Simulation summary

formula & symmetry & system & theory & result \\
\hline
titanium tantalum carbide (TiTa$_2$C$_2$) & Immm & - & PBEsol+DMFT & largest lasting moment of a d shell in the paramagnet 0.067 μB; largest instantaneous moment of a d shell 1.559 μB; mass enhancement of the quasiparticles 1.050 \\
MoNb$_2$W$_3$ intermetallic & P4/mmm & - & PBEsol+DMFT & largest lasting moment of a d shell in the paramagnet 0.037 μB; largest instantaneous moment of a d shell 1.719 μB; mass enhancement of the quasiparticles 1.032 \\
Ca$_2$RhPt$_3$ intermetallic & R-3m & +2.25% shear strain between [1-100] and [0001] & PBEsol+DMFT & largest lasting moment of a d shell in the paramagnet 0.056 μB; largest instantaneous moment of a d shell 1.124 μB; mass enhancement of the quasiparticles 1.056 \\
LaCo2Sb2 & Fmmm & - & PBEsol+DMFT & largest lasting moment of a d shell in the paramagnet 0.539 μB; largest instantaneous moment of a d shell 1.421 μB; mass enhancement of the quasiparticles 1.960 \\
Zr$_3$RhAl$_3$Sn$_2$ intermetallic & P-62m & - & PBEsol+DMFT & largest lasting moment of a d shell in the paramagnet 0.094 μB; largest instantaneous moment of a d shell 1.168 μB; mass enhancement of the quasiparticles 1.018 \\
TaVCSe$_2$ & P3m1 & on the lattice of TaNbCSe2 & PBEsol+DMFT & largest lasting moment of a d shell in the paramagnet 0.146 μB; largest instantaneous moment of a d shell 1.803 μB; mass enhancement of the quasiparticles 1.148 \\
Pd$_2$Fe$_7$ intermetallic & P-31m & - & PBEsol+DMFT & largest lasting moment of a d shell in the paramagnet 2.451 μB; largest instantaneous moment of a d shell 2.714 μB \\
barium calcium niobium boride (BaCaNb$_2$B$_8$) & Immm & - & PBEsol+DMFT & largest lasting moment of a d shell in the paramagnet 0.000 μB; largest instantaneous moment of a d shell 1.667 μB; mass enhancement of the quasiparticles 1.024 \\
TiCoGe & P-62m & -3.6% uniaxial strain along [11-20], other dimensions held & PBEsol+DMFT & largest lasting moment of a d shell in the paramagnet 0.252 μB; largest instantaneous moment of a d shell 1.613 μB; mass enhancement of the quasiparticles 1.364 \\
Co2Ir & P-6m2 & on the lattice of Ru2Ir & PBEsol+DMFT & largest lasting moment of a d shell in the paramagnet 1.222 μB; largest instantaneous moment of a d shell 1.783 μB; mass enhancement of the quasiparticles 2.760 \\
ZrNbCSn & P-3m1 & - & PBEsol+DMFT & largest lasting moment of a d shell in the paramagnet 0.090 μB; largest instantaneous moment of a d shell 1.699 μB; mass enhancement of the quasiparticles 1.043 \\
Li$_3$InMn$_4$Sn$_4$ intermetallic & I4mm & - & PBEsol+DMFT & largest lasting moment of a d shell in the paramagnet 3.564 μB; largest instantaneous moment of a d shell 3.701 μB \\